First-principles data

Within r2SCAN, hafnium-doped rutile GeO2 (P42/mnm), 4.17% Ge-site substitution, 1.5×10²¹ cm⁻³ (periodic charge-neutral doping, pristine r2SCAN lattice constants, SOC not included) (remark: not checked against measurements) is found to have a mean energy of the Hf d level in the conduction band relative to the VBM of 4.81 eV, an energy above the valence band edge of the bottom of the conduction-band Hf d level of 4.52 eV, an E_max(Hf d level in CB) − E_v of 4.93 eV, a fractional occupancy f of the Hf d resonance in the conduction band of 0.0 % and a weight on the Hf site of the Hf d level in the CB of 50 %.